First-principles data

formula & system & functional & remark & solute segregation energy to the lowest-energy site from a substitutional site in bulk Rh (negative if bound) [eV] \\
\hline
Ru at the Σ7 (321)[-111] symmetric tilt grain boundary in fcc Rh & one solute atom per 0.81 nm² & PBEsol & the same calculation in r2SCAN missed its lab check & -0.03 \\